Simulation summary

compound & method & remark & static dielectric constant \\
\hline
amorphous Al-La-Si-O (cation ratio Al:La:Si = 62:29:9) & DFT-r2SCAN & a learned potential made the glass & 13.044 \\
amorphous Al52Zr21P15Sr12 oxide & DFT-r2SCAN & a learned potential made the glass & 10.600 \\
amorphous La31.3Al6.5Hf5.7O33.3N23.2 & DFT-r2SCAN & a learned potential made the glass & 26.696 \\
amorphous Zn-Sn-Mg-O (cation ratio Zn:Sn:Mg = 74:14:12) & DFT-r2SCAN & a learned potential made the glass & 12.854 \\
amorphous Si42C34N24 at 2.856 g/cm³ & DFT-r2SCAN & a learned potential made the glass & 10.887 \\
amorphous As48Si8Se26Te18 & DFT-r2SCAN & a learned potential made the glass & 13.266 \\
amorphous Si60C40 at 2.569 g/cm³ & DFT-r2SCAN & a learned potential made the glass & 14.709 \\
amorphous Hf62Si26Y12 oxynitride with 40% N & DFT-r2SCAN & a learned potential made the glass & 17.366 \\
amorphous Zn-Hf-Si-O (cation ratio Zn:Hf:Si = 69:26:5) & DFT-r2SCAN & a learned potential made the glass & 14.707 \\
amorphous Zn-In-W-O (cation ratio Zn:In:W = 60:24:16) & DFT-r2SCAN & a learned potential made the glass & 16.892 \\
amorphous (Ta0.76Nb0.24)2O5 & DFT-r2SCAN & a learned potential made the glass & 21.219 \\
amorphous (Ti0.5Zr0.5)O2 & DFT-r2SCAN & a learned potential made the glass & 26.880 \\
amorphous Sn64Ga20Si16 oxide & DFT-r2SCAN & a learned potential made the glass & 12.075 \\
amorphous Si22.7Y8.7Zr6.4O44.2N18 & DFT-r2SCAN & a learned potential made the glass & 11.832 \\
amorphous germanium-arsenic-selenium (21 at.% Ge, 18 at.% As and 61 at.% Se) & DFT-r2SCAN & a learned potential made the glass & 9.087 \\
amorphous Ti-doped Al2O3 (12 cation % Ti) & DFT-r2SCAN & a learned potential made the glass & 9.964 \\
amorphous antimony-tellurium-selenium (53 at.% Sb, 26 at.% Te and 21 at.% Se) & DFT-r2SCAN & a learned potential made the glass & 45.106 \\
amorphous germanium-selenium-sulfur (31 at.% Ge, 46 at.% Se and 23 at.% S) & DFT-r2SCAN & a learned potential made the glass & 6.955 \\
amorphous Nb-doped Al2O3 (19 cation % Nb) & DFT-r2SCAN & a learned potential made the glass & 11.271 \\
amorphous Si-P-Ti-O (cation ratio Si:P:Ti = 64:18:18) & DFT-r2SCAN & a learned potential made the glass & 5.457 \\
amorphous Ge24Se55Te21 & r2SCAN+rVV10 & a learned potential made the glass & 11.2 \\
amorphous Al-Zr-Ta-O (cation ratio Al:Zr:Ta = 40:36:24) & DFT-r2SCAN & a learned potential made the glass & 16.862 \\
amorphous Ti-Ta-La-O (cation ratio Ti:Ta:La = 53:27:20) & DFT-r2SCAN & a learned potential made the glass & 26.091 \\
amorphous Si21.7Ca10.7Al7.1O52N8.5 & DFT-r2SCAN & a learned potential made the glass & 8.187 \\
amorphous Hf16Si13.8Zr6.5O45.9N17.8 & DFT-r2SCAN & a learned potential made the glass & 15.583 \\
amorphous germanium-silicon-tellurium (27 at.% Ge, 37 at.% Si and 36 at.% Te) & DFT-r2SCAN & a learned potential made the glass & 18.178 \\
amorphous In-Ge-Zn-O (cation ratio In:Ge:Zn = 68:19:13) & DFT-r2SCAN & a learned potential made the glass & 14.668 \\
amorphous Ti-Al-Hf-O (cation ratio Ti:Al:Hf = 42:29:29) & DFT-r2SCAN & a learned potential made the glass & 18.594 \\
amorphous Y18.8Zr10.8La7.6Si2.8O46.2N13.8 & DFT-r2SCAN & a learned potential made the glass & 24.092 \\
amorphous Si37.3B5.1O8.6N49 & DFT-r2SCAN & a learned potential made the glass & 7.495 \\
amorphous germanium-silicon-tellurium (20 at.% Ge, 22 at.% Si and 58 at.% Te) & DFT-r2SCAN & a learned potential made the glass & 16.075 \\
amorphous Sn-Zn-Al-O (cation ratio Sn:Zn:Al = 41:40:19) & DFT-r2SCAN & a learned potential made the glass & 13.973 \\